indium(II) telluride in #140; DFT-PBEsol; lowest q = 0 optical phonon frequency ν<sub>opt</sub> (minus sign if imaginary) -33.47 cm-1
RuCoSi4 in P4/mmm, at 8 GPa; DFT-PBE; (V − V<sub>0</sub>)/V<sub>0</sub> -4.089 %